DFT results

According to transition-state theory on rev-vdW-DF2 on r2SCAN+rVV10 geometries, one Kr atom in Zr2Al2O7 (amorphous) (remark: not checked against measurements; a learned potential made the glass; uncertain by an order of magnitude or more; a real film may be far more permeable; in some cells the gas only turns or shifts at the saddle, or a lower path may be missing, or what the saddle joins is unconfirmed, or the barrier is only a lower bound for its path) has a log10 permeability in mol/(m s Pa) at 25 °C (dilute-gas limit, median of 5 cells) of -122.1, a log10 permeability in mol/(m s Pa) at 200 °C (dilute-gas limit, median of 5 cells) of -82.3 and a log10 permeability in mol/(m s Pa) at 400 °C (dilute-gas limit, median of 5 cells) of -62.2.
At the transition-state theory on rev-vdW-DF2 on r2SCAN+rVV10 geometries level, one Ar atom in amorphous Ta3N5 (remark: not checked against measurements; a learned potential made the glass; uncertain by an order of magnitude or more; a real film may be far more permeable; in some cells a lower path may be missing, or what the saddle joins is unconfirmed, or the barrier is only a lower bound for its path) shows a log10 permeability in mol/(m s Pa) at 25 °C (dilute-gas limit, median of 5 cells) of -108.4, a log10 permeability in mol/(m s Pa) at 200 °C (dilute-gas limit, median of 5 cells) of -73.7 and a log10 permeability in mol/(m s Pa) at 400 °C (dilute-gas limit, median of 5 cells) of -56.1.
At the transition-state theory on r2SCAN+rVV10 level, one Cl2 molecule in normal-density amorphous SiO2 generated by bond switching (at one cell's bottleneck, in a ring of 8 Si and 8 O atoms, centred 2.08 Å from the nearest atom of the undisturbed glass, closest contact Cl to O 2.68 Å) (remark: not checked against measurements; the glass is a bond-switching model; uncertain by an order of magnitude or more; a real film may be far more permeable) shows a decimal logarithm of the permeability P (mol m⁻¹ s⁻¹ Pa⁻¹) of that simulation cell in the dilute-gas limit at 200 °C of -33.0, a decimal logarithm of the permeability P (mol m⁻¹ s⁻¹ Pa⁻¹) of that simulation cell in the dilute-gas limit at 400 °C of -27.9 and a decimal logarithm of the permeability P (mol m⁻¹ s⁻¹ Pa⁻¹) of that simulation cell in the dilute-gas limit at 900 °C of -22.6.
At the transition-state theory on r2SCAN+rVV10 level, one H2O molecule in GeSe (amorphous) (at the bottleneck of one simulation cell, centered 1.98 Å from the nearest atom of the unperturbed glass, shortest guest–host contact H···Se 2.06 Å) (remark: not checked against measurements; a learned potential made the glass; may hold only below about 10^4 Pa; a lower path may be missing; uncertain by an order of magnitude or more; a real film may be far more permeable) shows a decimal logarithm of the permeability P (mol m⁻¹ s⁻¹ Pa⁻¹) of that simulation cell in the dilute-gas limit at 25 °C of -26.6.
At the transition-state theory on r2SCAN+rVV10 level, one Ar atom in Si44O66 model of amorphous SiOₓ with x = 1.5 (at one cell's bottleneck, in a ring of 10 Si and 9 O atoms, centred 2.53 Å from the nearest atom of the undisturbed glass, closest contact Ar to O 2.73 Å) (remark: not checked against measurements; the glass is a bond-switching model; uncertain by an order of magnitude or more; a real film may be far more permeable) shows a decimal logarithm of the permeability P (mol m⁻¹ s⁻¹ Pa⁻¹) of that simulation cell in the dilute-gas limit at 25 °C of -19.0, a decimal logarithm of the permeability P (mol m⁻¹ s⁻¹ Pa⁻¹) of that simulation cell in the dilute-gas limit at 200 °C of -17.2, a decimal logarithm of the permeability P (mol m⁻¹ s⁻¹ Pa⁻¹) of that simulation cell in the dilute-gas limit at 400 °C of -16.2 and a decimal logarithm of the permeability P (mol m⁻¹ s⁻¹ Pa⁻¹) of that simulation cell in the dilute-gas limit at 900 °C of -15.2.
At the transition-state theory on rev-vdW-DF2 on r2SCAN+rVV10 geometries level, one triplet O2 molecule in Hf2Si2O5N2 (amorphous) (remark: not checked against measurements; a learned potential made the glass; the search can miss sites where the gas takes an electron or reacts; for the intact gas, which may also react with the glass; may be too low, as a cell with no path isn't counted; uncertain by an order of magnitude or more; a real film may be far more permeable; in some cells what the saddle joins is unconfirmed, or the gas is partly an ion, which semilocal DFT favours, or some of the gas's spin passes to the glass, or the top is approximate, as no saddle converged) shows a log10 permeability in mol/(m s Pa) at 25 °C (dilute-gas limit, median of 4 cells) of -55.4, a log10 permeability in mol/(m s Pa) at 200 °C (dilute-gas limit, median of 4 cells) of -40.8, a log10 permeability in mol/(m s Pa) at 400 °C (dilute-gas limit, median of 4 cells) of -33.4 and a log10 permeability in mol/(m s Pa) at 900 °C (dilute-gas limit, median of 4 cells) of -25.7.
According to transition-state theory on PBE0-D3(BJ) on r2SCAN+rVV10 geometries, one H2O molecule in SnO2 (amorphous) (remark: not checked against measurements; a learned potential made the glass; for the intact gas, which may also react with the glass; may be too low, as a cell with no path isn't counted; uncertain by an order of magnitude or more; a real film may be far more permeable; in some cells the barrier is only a lower bound for its path) has a log10 molar permeability in mol/(m s Pa), 200 °C, dilute gas, median of one model cell of -46.1 and a log10 molar permeability in mol/(m s Pa), 400 °C, dilute gas, median of one model cell of -37.2.
According to transition-state theory on r2SCAN+rVV10, one CH4 molecule in GeS2 (amorphous) (at the bottleneck of one simulation cell, centered 2.28 Å from the nearest atom of the unperturbed glass, shortest guest–host contact H···S 2.67 Å) (remark: not checked against measurements; a learned potential made the glass; what the saddle joins is unconfirmed; the barrier is only a lower bound for its path; one of the path's saddles is unconfirmed, so the barrier may be too low; uncertain by an order of magnitude or more; a real film may be far more permeable) has a decimal logarithm of the permeability P (mol m⁻¹ s⁻¹ Pa⁻¹) of that simulation cell in the dilute-gas limit at 25 °C of -29.0, a decimal logarithm of the permeability P (mol m⁻¹ s⁻¹ Pa⁻¹) of that simulation cell in the dilute-gas limit at 200 °C of -23.8 and a decimal logarithm of the permeability P (mol m⁻¹ s⁻¹ Pa⁻¹) of that simulation cell in the dilute-gas limit at 400 °C of -21.0.